Calculated properties

Crystal  System  Functional  Remark  Result
a shorted capacitor of polar (Pca21) ZrO2 (111) between Cr(111) electrodes  6 cation planes thick, bcc Cr strained to fit the film, abrupt single-domain model, polarization counted from cubic fluorite  r2SCAN+rVV10  not checked against measurements; the electrode is strained by up to 6.5%; an electrode reconstructed  zero-field P_z of the mid-film structure (cubic fluorite reference) 38.4 μC cm⁻²; mid-film strain along the film normal, referenced to bulk with identical in-plane lattice constants -0.2 %
a shorted capacitor of polar (Pca21) Hf0.5Zr0.5O2 (111) between Pt(111) electrodes  6 cation planes thick, ordered alloy, fcc Pt strained to fit the film, abrupt single-domain model, polarization counted from cubic fluorite, with 1/2 O added for each outermost cation at its top interface, polarized toward the top interface  r2SCAN+rVV10  not checked against measurements; an electrode reconstructed; the film became distorted at an interface  zero-field P_z of the mid-film structure (cubic fluorite reference) 45.0 μC cm⁻²; electric displacement field (D) at the film midplane 48.0 μC cm⁻²; mid-film strain along the film normal, referenced to bulk with identical in-plane lattice constants -0.5 %